First-principles data

## MgMnF4 (C2/c), (001) surface, 3.6 Å film
r2SCAN+rVV10 results
largest single-site spin moment (m_max): 4.420 μB

## HfIr2Zn (Fm-3m), neutral Hf vacancy, 32-atom cell, from the pure elements
mBEEF results
remark: doubtful: it includes the strain energy of another functional's geometry
ΔE_f: 6.0 eV

## ScInGaN3 (C2/m)
LDA results
calculated largest gap near E_F: 1.477 eV
calculated energy separation between the highest filled and lowest empty states: 1.477 eV

## Zr4IrRhCo2 (Amm2, No. 38)
PBEsol results
volume per atom: 17 Å^3/atom

## CaYRhPd (F-43m, No. 216), V_Ca⁰ defect, 32-site supercell
r2SCAN results
DOS within ~0.4 eV of E_F: 0.448 states/eV per atom

## Hf8Zr3TiN4 (C2/m, No. 12)
PBEsol results
volume per atom: 17 Å^3/atom

## PtCuAl (F-43m, No. 216)
EAM (force field) results
volume per atom: 16 Å^3/atom

## AuCoO2 (R-3m, No. 166), (11-20) facet, 12.9 Å slab
r2SCAN results
mean nearest-neighbour distance: 1.938 Å
distance between the top and bottom atomic planes of the slab: 11.54 Å
shortest interatomic distance d_min: 1.842 Å

## Ba2NdCu2NbO8 (P4/mmm, No. 123), K_Ba defect, sublattice concentration 1/4
PBEsol+DMFT results
largest screened d-shell local moment in the paramagnetic phase: 0.428 μB
instantaneous d-shell moment (maximum over sites): 0.896 μB

## Th3P4-type La3Se4, Ba_La defect, sublattice concentration 1/12
HSE06 results
ΔE_sub: -0.3 eV

## YLuBi2O8 (C2, No. 5)
HSE06 results
E_form: -2.0 eV per atom

## Fe3PtNi3 (I4mm, No. 107), (100) facet, 5.1 Å slab
PBEsol results
remark: doubtful: the cells may differ in a second way, such as a distortion that only some of them made, so their differences needn't come from the stated change
surface energy: 2.5 J/m2

## Cs2PbF2Cl2 (I4/mmm, No. 139), (100) facet, 4.9 Å slab
r2SCAN results
E_vac − E_VBM: 5.8 eV

## SnZr2MoS8 (C2/m, No. 12), Zr_i⁰ defect, supercell size: 24 atoms, reference: pure elements
PBEsol results
ΔE_f: -3.6 eV

## OsAl2 (I4/mmm, No. 139), (110) facet, 8.9 Å slab
PBEsol results
workfunction: 4.7 eV

## tetragonal Pt2Si, Cd_Si defect, sublattice concentration 1/8
r2SCAN+rVV10 results
remark: doubtful: the cell's symmetry or starting geometry may have kept it from a lower structure
DOS within ~0.4 eV of E_F: 0.341 states/eV per atom